At the SevenNet-0 (machine-learned potential) level, tetragonal Hf<sub>2</sub>VAu in P4/mmm shows an elastic constant C44 of 31.08 GPa, a Poisson's ratio (Hill average) of 0.394, a longitudinal speed of sound in a polycrystal of 3.752 km/s, a transverse speed of sound in a polycrystal of 1.568 km/s and an elastic Debye temperature of 198.6 K. According to SevenNet-l3i5 (machine-learned potential), trigonal BAl<sub>3</sub>P<sub>3</sub>As in P3m1 has a lowest optical phonon at the zone centre (negative if imaginary) of 67.37 cm⁻¹.